Simulation summary

1. ZB InP, -2% uniaxial deformation along [111]: RPBE harmonic mean of the directional hole effective masses 0.112 m_0, strain-induced change in total energy 3.624 meV/atom, uniaxial stress (tension positive) -1.989 GPa; vs measured: unstrained InP (F-43m): hole mass 0.56 m_e (300 K)
2. CaSnZr₂O₆ (space group P4/mmm): PBE (remark: doubtful) harmonic mean of the directional hole effective masses 1.605 m_0
3. ordered KSn₀.₅Ge₀.₅Cl₃ (space group Pm): LAK (remark: doubtful) harmonic mean of the directional hole effective masses 1.008 m_0
4. ordered In₀.₅Al₀.₅N (space group P-6m2): LDA harmonic mean of the directional hole effective masses 0.574 m_0
5. La3YO6 (space group P3m1), -3% uniaxial strain along [1-100]: revPBE (remark: doubtful) harmonic mean of the directional hole effective masses 2.019 m_0
6. SrV₂O₆ (space group Fm-3m): r2SCAN (remark: doubtful: the gap is so narrow that the bands may be inverted) harmonic mean of the directional hole effective masses 1.125 m_0
7. Sb₂GeO₅ (space group Cmc2₁): PBEsol harmonic mean of the directional hole effective masses 2.274 m_0
8. YPb₂TaO₆ (space group Amm2), +4.5% uniaxial deformation along [010]: r²SCAN+rVV10 harmonic mean of the directional hole effective masses 0.712 m_0, strain-induced change in total energy 12.16 meV/atom, uniaxial stress (tension positive) 5.461 GPa
9. AuGaC₂O₆ (space group R-3): PBE (remark: doubtful) harmonic mean of the directional hole effective masses 2.832 m_0
10. ordered Sn₀.₅Si₀.₅O₂ (space group Cmmm): RPBE+U harmonic mean of the directional hole effective masses 1.465 m_0
11. B-Nb₂O₅ (space group C2/c), -0.5% uniaxial deformation along [100]: PBEsol harmonic mean of the directional hole effective masses 3.521 m_0, strain-induced change in total energy 0.227 meV/atom, uniaxial stress (tension positive) -1.129 GPa
12. vacancy-ordered double perovskite K₂PtBr₆ (space group Fm-3m): TPSS (remark: doubtful) harmonic mean of the directional hole effective masses 1.284 m_0